Computed values

The (10-11) surface of Li2HfN2 (space group P-3m1) (5.0 Å film) was studied in PET-OMat-S (machine-learned potential), where its surface energy equals 1.32 J/m². Within WC, the (100) surface of stishovite (SiO2) (space group P42/mnm) (10.5 Å film) (remark: doubtful: it includes the strain energy of another functional's geometry) is found to have a surface energy of 1.44 J/m². In experiments on SiO2 (phase not stated), the mean surface energy is 0.2577 J/m² (powder, filler surface in air, sum of dispersion and polar components, gravimetric wetting measurement). Within DFT (PBE), the (001) surface of Nb3CN2 (space group Immm) (14.1 Å film) (remark: doubtful: it includes the strain energy of another functional's geometry) is found to have a surface energy of 1.81 J/m². The (0001) surface of W3Re (space group R-3m) (4.5 Å film) was studied in DFT (r2SCAN) (remark: doubtful: it includes the strain energy of another functional's geometry), where its surface energy equals 3.72 J/m². A (110) slab of lanthanum boride LaB6 (space group Pm-3m) (11.7 Å thick layer) was studied in DFT (LDA) (remark: doubtful: it includes the strain energy of another functional's geometry), where its surface energy equals 3.18 J/m². Within rSCAN, a (100) slab of Ga3Al2AsSb4 (space group Imm2) (8.6 Å thick layer) (remark: doubtful: it includes the strain energy of another functional's geometry) is found to have a surface energy of 0.59 J/m². Within DFT (PBE), a (010) slab of AuCuSn8 intermetallic (space group C222) (11.7 Å thick layer) is found to have a surface energy of 0.32 J/m². A (010) slab of Ga2Al3 intermetallic (space group C2/m) (5.9 Å thick layer) was studied in DFT (PBE), where its surface energy equals 0.69 J/m². The (110) surface of zinc-blende GaN (space group F-43m) (4.8 Å film) was studied in DFT (PBE) (remark: doubtful: it includes the strain energy of another functional's geometry), where its surface energy equals 1.80 J/m². The (010) surface of HfSnS4 (space group Pc) (12.6 Å film) was studied in AM05 (remark: doubtful: it includes the strain energy of another functional's geometry), where its surface energy equals 0.45 J/m². Within rev-vdW-DF2, a (010) slab of B27 FeB (8.8 Å thick layer) (remark: doubtful: it includes the strain energy of another functional's geometry) is found to have a surface energy of 3.48 J/m². A (001) slab of Co (space group Fd-3m) (7.6 Å thick layer) was studied in DFT (LDA) (remark: doubtful: it includes the strain energy of another functional's geometry), where its surface energy equals 2.90 J/m². When Co (phase not stated) is measured, the mean surface energy is 1.95 J/m² (at melting point). The (100) surface of PtNiGeSi (space group Pmn21) (3.5 Å film) was studied in DFT (PBEsol), where its surface energy equals 1.36 J/m². Within DFT (r2SCAN), a (11-20) slab of PdCoO2 delafossite (7.0 Å thick layer) (remark: doubtful: it includes the strain energy of another functional's geometry) is found to have a surface energy of 1.87 J/m². A (100) slab of RuCuAl4 intermetallic (space group I422) (11.9 Å thick layer) was studied in DFT (r2SCAN), where its surface energy equals 1.76 J/m². Within DFT (PBEsol), the (11-20) surface of CrMnTe2 (space group P-3m1) (4.1 Å film) is found to have a surface energy of 0.49 J/m². The (100) surface of Re2Ni4GaAl (space group C2/m) (3.5 Å film) was studied in DFT (PBEsol), where its surface energy equals 2.55 J/m². Within r2SCAN+SOC, a (0001) slab of ThCd3 intermetallic (space group P63/mmc) (7.3 Å thick layer) (remark: doubtful: it includes the strain energy of another functional's geometry) is found to have a surface energy of 1.03 J/m². Within PW91, a (110) slab of W (space group Im-3m) (6.7 Å thick layer) (remark: doubtful: it includes the strain energy of another functional's geometry) is found to have a surface energy of 3.26 J/m². Experimentally, W (bcc, Im-3m) has a mean surface energy of 2.8 J/m². A (010) slab of lithium tantalum niobium oxide Li2TaNbO6 (space group Amm2) (9.8 Å thick layer) was studied in DFT (PBE) (remark: doubtful: it includes the strain energy of another functional's geometry), where its surface energy equals 0.17 J/m². A (100) slab of Cu2Sb-type MnAlGe (5.8 Å thick layer) was studied in SevenNet-l3i5 (machine-learned potential), where its surface energy equals 1.27 J/m². Within DFT (PBEsol), a (001) slab of barium hydride BaH2 (space group Pnma) (3.9 Å thick layer) is found to have a surface energy of 0.50 J/m². Within DFT (PBEsol), the (110) surface of PdNiSi2 (space group Pmm2) (6.8 Å film) is found to have a surface energy of 1.07 J/m². Within DFT (LDA), a (001) slab of AgCuSn intermetallic (space group I4/mmm) (12.8 Å thick layer) (remark: doubtful: it includes the strain energy of another functional's geometry) is found to have a surface energy of 0.69 J/m².